DFT results

At the r²SCAN+rVV10 level, single Pb adatom on a free-standing pristine 1H-MoSe2 monolayer (TS for passing through the sheet) shows an E_def of the sheet of 7.09 eV.

At the r²SCAN+rVV10 level, single Ca adatom on a free-standing pristine GaS monolayer (TS for passing through the sheet) shows an E_def of the sheet of 3.77 eV.

At the r²SCAN+rVV10 level, single Cs atom on free-standing monolayer 1H-WSe2 with a V_WSe6 vacancy complex (one W and its six Se neighbours missing) (TS for passing through the sheet) shows an E_def of the sheet of 0.11 eV.

At the r²SCAN+rVV10 level, one Sr atom on free-standing pristine monolayer GaSe (at the transition state for passing through) shows an E_def of the sheet of 3.97 eV.